formula, space group, system, theory, work function [eV]
A15 Nb3Sn, Pm-3n, (100) surface, r2SCAN meta-GGA, 3.87
cubic perovskite SrFeO3, Pm-3m, (210) surface, r2SCAN meta-GGA, 4.15